Computed values

LDA on r²SCAN+rVV10 geometries run on a free-standing (211) film of 2 cation layers cut from antipolar orthorhombic (Pbca) HfO2, indexed on a 10.0 × 5.2 × 5.0 Å cell, bare (remark: not checked against measurements) finished: surface energy (mean of both faces) = 1.54 J/m2, energy relative to the bulk monoclinic (P21/c) phase = 1106.3 meV per cation, energy of the crystal that it was cut from relative to the bulk monoclinic (P21/c) phase = 28.9 meV per cation, magnitude of the difference between its faces' vacuum levels = 0.00 eV
HSE06 on r²SCAN+rVV10 geometries run on unsupported (-111) nanosheet comprising 2 cationic layers of m-Hf0.5Zr0.5O2 (P21/c), Hf and Zr in alternate planes, with 4 H2O taken up on each face per 44 Å² cell (remark: the same calculation in r2SCAN+rVV10 missed its lab check) finished: surface energy (mean of both faces, relative to the crystal and free H2O at 0 K) = -0.30 J/m2, energy change from the bare film (per H2O taken up, negative if favorable) = -0.930 eV
PBEsol on r²SCAN+rVV10 geometries run on a free-standing (100) film of 6 cation layers cut from non-polar orthorhombic (Pbcn) ZrO2, indexed on a 5.0 × 5.6 × 5.2 Å cell, at +3% biaxial strain, bare (remark: not checked against measurements; the Pbcn crystal isn't quite a minimum) finished: surface energy (mean of both faces, relative to the equally strained crystal) = 1.61 J/m2, energy relative to the bulk monoclinic (P21/c) phase without strain = 693.1 meV per cation, magnitude of the difference between its faces' vacuum levels = 0.00 eV